{"compound": "Ba2MnAs2O9", "space_group": "P2_1/m", "method": "PBE+U", "E_f [eV atom⁻¹]": -2.36}
{"compound": "HMnSe2", "space_group": "Cmcm", "method": "PBEsol", "E_f [eV atom⁻¹]": -0.21}
{"compound": "CaSrZr2O6", "space_group": "Cmmm", "method": "SevenNet-0+D3(BJ) (machine-learned potential)", "E_f [eV atom⁻¹]": -3.31}
{"compound": "Na2ZnTe2", "space_group": "P2_1/c", "method": "WC", "remark": "doubtful: it includes the strain energy of another functional's geometry", "E_f [eV atom⁻¹]": -0.69}
{"compound": "WTaS3Se", "space_group": "Cm", "method": "MACE-MPA-0 (machine-learned potential)", "remark": "doubtful: it includes the strain energy of another functional's geometry", "E_f [eV atom⁻¹]": -0.84}
{"compound": "KSrI3", "space_group": "P4/mbm", "method": "r2SCAN", "E_f [eV atom⁻¹]": -1.95}
{"compound": "TiCrC2", "space_group": "Fd-3m", "method": "PBE", "E_f [eV atom⁻¹]": -0.39}
{"compound": "Cs2Pb2Cl3Br3", "space_group": "P-4m2", "method": "PBEsol", "E_f [eV atom⁻¹]": -1.47}
{"compound": "In2Al3As5", "space_group": "R3m", "method": "PET-OMat-S (machine-learned potential)", "E_f [eV atom⁻¹]": -0.35}
{"compound": "Pr3AlC", "space_group": "Pm-3m", "method": "SevenNet-l3i5 (machine-learned potential)", "E_f [eV atom⁻¹]": -0.19}
{"compound": "SrGeTeSe6", "space_group": "P312", "method": "SevenNet-0 (machine-learned potential)", "E_f [eV atom⁻¹]": -0.40}
{"compound": "Li3V4FeO12", "space_group": "C2", "method": "PBE+U", "E_f [eV atom⁻¹]": -2.34}
{"compound": "ZnSiO3", "space_group": "C2/m", "method": "PBE+D3(BJ)", "E_f [eV atom⁻¹]": -2.06, "observed": "ZnSiO3 (phase not stated): formation enthalpy -1260 kJ/mol (298 K)"}
{"compound": "Cd3ZnSe4", "space_group": "R-3m", "method": "AM05", "remark": "doubtful: it includes the strain energy of another functional's geometry", "E_f [eV atom⁻¹]": -0.42}
{"compound": "Rb6TlAlO6", "space_group": "Cm", "method": "SevenNet-l3i5 (machine-learned potential)", "E_f [eV atom⁻¹]": -1.50}
{"compound": "CaBaTi2O6", "space_group": "P4mm", "method": "r2SCAN", "remark": "doubtful: it includes the strain energy of another functional's geometry", "E_f [eV atom⁻¹]": -3.36}
{"compound": "ZrCr3B2", "space_group": "P6/mmm", "method": "PET-OMat-S (machine-learned potential)", "E_f [eV atom⁻¹]": -0.29}
{"compound": "NbSSe", "space_group": "P-6m2", "system": "P-6m2-ordered, unlike-pair fraction 5%", "method": "PBE+D3(BJ)", "E_f [eV atom⁻¹]": -1.01}
{"compound": "AuNbCGe", "space_group": "R3m", "method": "LDA", "remark": "doubtful: it includes the strain energy of another functional's geometry", "E_f [eV atom⁻¹]": 0.35}
{"compound": "CdInAlS4", "system": "sheet", "method": "PBE", "E_f [eV atom⁻¹]": -0.69}
{"compound": "MoSTe", "space_group": "R3m", "method": "SCAN", "remark": "doubtful: it includes the strain energy of another functional's geometry", "E_f [eV atom⁻¹]": -0.57}
{"compound": "Mo2Ta2TiSe10", "space_group": "P3m1", "method": "RPBE", "remark": "doubtful: it includes the strain energy of another functional's geometry", "E_f [eV atom⁻¹]": -0.60}
{"compound": "Hf3SnS8", "space_group": "P-4m2", "method": "PBE", "E_f [eV atom⁻¹]": -1.01}
{"compound": "PbHfCl6", "space_group": "Pmma", "method": "r2SCAN", "remark": "doubtful: it includes the strain energy of another functional's geometry", "E_f [eV atom⁻¹]": -1.48}